| formula | system | method | remark | result |
|---|---|---|---|---|
| gaseous Mg(EtCp)(OH) | name: (ethylcyclopentadienyl)(hydroxo)magnesium | G0W0@ωB97X-D3(BJ)//ωB97X-D3(BJ) | not checked against measurements | ionization energy of occupied level 14, counted from the highest, degenerate levels grouped 18.1 eV; ionization energy of occupied level 15, counted from the highest, degenerate levels grouped 20.5 eV; ionization energy of occupied level 16, counted from the highest, degenerate levels grouped 22.4 eV; ionization energy of occupied level 17, counted from the highest, degenerate levels grouped 24.7 eV; ionization energy of occupied level 18, counted from the highest, degenerate levels grouped 27.0 eV; ionization energy of occupied level 19, counted from the highest, degenerate levels grouped 28.7 eV |
| gaseous ZnCl(iPr-amd) | name: chloro(N,N'-diisopropylacetamidinato)zinc | G0W0@ωB97X-D3(BJ)//ωB97X-D3(BJ) | not checked against measurements | ionization energy of occupied level 14, counted from the highest, degenerate levels grouped 14.9 eV; ionization energy of occupied level 15, counted from the highest, degenerate levels grouped 15.4 eV; ionization energy of occupied level 16, counted from the highest, degenerate levels grouped 15.6 eV; ionization energy of occupied level 17, counted from the highest, degenerate levels grouped 15.9 eV; ionization energy of occupied level 18, counted from the highest, degenerate levels grouped 16.7 eV; ionization energy of occupied level 19, counted from the highest, degenerate levels grouped 16.7 eV |
| gaseous Al(tBu)Cl2 | name: (tert-butyl)dichloroaluminium | G0W0@ωB97X-D3(BJ)//ωB97X-D3(BJ) | not checked against measurements | ionization energy of occupied level 14, counted from the highest, degenerate levels grouped 24.8 eV; ionization energy of occupied level 15, counted from the highest, degenerate levels grouped 25.2 eV; ionization energy of occupied level 16, counted from the highest, degenerate levels grouped 25.3 eV |
| gaseous AlH2(NiPr2) | name: (diisopropylamido)dihydridoaluminium | G0W0@ωB97X-D3(BJ)//ωB97X-D3(BJ) | not checked against measurements | ionization energy of occupied level 14, counted from the highest, degenerate levels grouped 18.3 eV; ionization energy of occupied level 15, counted from the highest, degenerate levels grouped 19.8 eV; ionization energy of occupied level 16, counted from the highest, degenerate levels grouped 22.3 eV; ionization energy of occupied level 17, counted from the highest, degenerate levels grouped 23.1 eV; ionization energy of occupied level 18, counted from the highest, degenerate levels grouped 24.9 eV; ionization energy of occupied level 19, counted from the highest, degenerate levels grouped 27.4 eV |
| gaseous GaCl2(NHtBu) | name: (tert-butylamido)dichlorogallium | G0W0@ωB97X-D3(BJ)//ωB97X-D3(BJ) | not checked against measurements | ionization energy of occupied level 14, counted from the highest, degenerate levels grouped 16.2 eV; ionization energy of occupied level 15, counted from the highest, degenerate levels grouped 16.6 eV; ionization energy of occupied level 16, counted from the highest, degenerate levels grouped 18.8 eV; ionization energy of occupied level 17, counted from the highest, degenerate levels grouped 22.7 eV; ionization energy of occupied level 18, counted from the highest, degenerate levels grouped 24.2 eV; ionization energy of occupied level 19, counted from the highest, degenerate levels grouped 24.5 eV |
| gaseous GaEtCl2 | name: dichloro(ethyl)gallium | G0W0@ωB97X-D3(BJ)//ωB97X-D3(BJ) | not checked against measurements | ionization energy of occupied level 14, counted from the highest, degenerate levels grouped 27.3 eV; ionization energy of occupied level 15, counted from the highest, degenerate levels grouped 27.3 eV |
| gaseous AlCl2(NC4H8) | name: dichloro(pyrrolidino)aluminium | G0W0@ωB97X-D3(BJ)//ωB97X-D3(BJ) | not checked against measurements | ionization energy of occupied level 14, counted from the highest, degenerate levels grouped 15.2 eV; ionization energy of occupied level 15, counted from the highest, degenerate levels grouped 16.5 eV; ionization energy of occupied level 16, counted from the highest, degenerate levels grouped 17.2 eV; ionization energy of occupied level 17, counted from the highest, degenerate levels grouped 19.4 eV; ionization energy of occupied level 18, counted from the highest, degenerate levels grouped 19.6 eV; ionization energy of occupied level 19, counted from the highest, degenerate levels grouped 23.4 eV |
| gaseous SnMe3(CF3) | name: trimethyl(trifluoromethyl)tin | G0W0@ωB97X-D3(BJ)//ωB97X-D3(BJ) | not checked against measurements | ionization energy of occupied level 14, counted from the highest, degenerate levels grouped 22.6 eV; ionization energy of occupied level 15, counted from the highest, degenerate levels grouped 22.9 eV; ionization energy of occupied level 16, counted from the highest, degenerate levels grouped 37.4 eV; ionization energy of occupied level 17, counted from the highest, degenerate levels grouped 39.7 eV |
| gaseous SiMe3(OiPr) | name: isopropoxytrimethylsilane | G0W0@ωB97X-D3(BJ)//ωB97X-D3(BJ) | not checked against measurements | ionization energy of occupied level 14, counted from the highest, degenerate levels grouped 22.2 eV; ionization energy of occupied level 15, counted from the highest, degenerate levels grouped 22.9 eV; ionization energy of occupied level 16, counted from the highest, degenerate levels grouped 24.6 eV; ionization energy of occupied level 17, counted from the highest, degenerate levels grouped 30.6 eV |